DFT results

Compound & Case & Method & Remark & Result \\
\hline
Si dangling bond (backed by two Si and one Ge) with added OH near the interface of SiO2 on Si0.5Ge0.5(001) strained to Si & d_int = 0.8 Å (in Si0.5Ge0.5, from interface #2) & HISS & one site in one model; the site was built around H, so may be tight; a lower structure may be missing; its depth differs with its charge; not checked against measurements & binding energy (positive if bound) relative to a free OH radical, charge 0 before and after 4.53 eV; binding energy (bound if positive) w.r.t. the free OH radical, p-type limit with E_F at the VBM of Si0.5Ge0.5 4.53 eV; OH-radical binding energy, positive if bound, Fermi level at the gap center of Si0.5Ge0.5 4.53 eV; OH binding energy (positive = bound), free-radical reference, Fermi level at the bottom of the Si0.5Ge0.5 conduction band 4.27 eV \\
a Si dangling bond (backed by three C) with added OH near the interface of Al2O3 on 4H-SiC(0001) & 0.9 Å into the 4H-SiC from interface 1, the Si face, (0001), of 4H-SiC against Al2O3 & HISS & one site in one model; the site was built around H, so may be tight; a lower structure may be missing; its depth differs with its charge; not checked against measurements & binding energy (positive if bound) relative to a free OH radical, charge 0 before and after 5.86 eV; binding energy (positive if bound) relative to a free OH radical (Fermi level at the VBM of 4H-SiC) 3.89 eV; binding energy (positive if bound) relative to a free OH radical (Fermi level at mid-gap of 4H-SiC) 5.73 eV; binding energy (positive if bound) relative to a free OH radical (Fermi level at the CBM of 4H-SiC) 5.23 eV \\